## Ba2HfPoO6 (R-3, rhombohedral)
r2SCAN meta-GGA results
optical dielectric constant calculated with r2SCAN: 4.95

## AgBe2InTe4 (I-4, tetragonal)
r2SCAN meta-GGA results
optical dielectric constant calculated with r2SCAN: 8.26

## vacancy-ordered double perovskite Rb2HfBr6 (Fm-3m, cubic)
r2SCAN meta-GGA results
optical dielectric constant calculated with r2SCAN: 3.31

## Zn2Mo3O8 (P63mc)
r2SCAN meta-GGA results
optical dielectric constant calculated with r2SCAN: 6.20

## TlAg3S2 (C2/m, monoclinic)
r2SCAN meta-GGA results
optical dielectric constant calculated with r2SCAN: 9.54

## Li7TaO4F4 (I4/mmm, tetragonal)
r2SCAN meta-GGA results
optical dielectric constant calculated with r2SCAN: 3.00

## NaZrMnH6 (F-43m)
r2SCAN meta-GGA results
optical dielectric constant calculated with r2SCAN: 8.83

## PtGa2Te4 (I4/m)
r2SCAN meta-GGA results
optical dielectric constant calculated with r2SCAN: 11.84

## ordered Cs0.5K0.5CuO (Amm2, orthorhombic)
r2SCAN meta-GGA results
optical dielectric constant calculated with r2SCAN: 3.81

## ThMg2C2 (P-3m1, trigonal)
r2SCAN meta-GGA results
optical dielectric constant calculated with r2SCAN: 12.87

## TlAu(CN)4 (C2/m, monoclinic)
r2SCAN meta-GGA results
optical dielectric constant calculated with r2SCAN: 2.78

## CdGa2Se4 (R-3m, rhombohedral)
r2SCAN meta-GGA results
optical dielectric constant calculated with r2SCAN: 7.19
expt.: CdGa2Se4 (I-4): electronic permittivity 6.7 (in the basal plane)

## KNaZnO2 (C2/m, monoclinic)
r2SCAN meta-GGA results
optical dielectric constant calculated with r2SCAN: 3.14

## chalcopyrite CuAlTe2
r2SCAN meta-GGA results
optical dielectric constant calculated with r2SCAN: 8.59

## SbSeI (Pnma, orthorhombic)
r2SCAN meta-GGA results
optical dielectric constant calculated with r2SCAN: 9.79

## YBr3 (R-3, rhombohedral)
r2SCAN meta-GGA results
optical dielectric constant calculated with r2SCAN: 3.31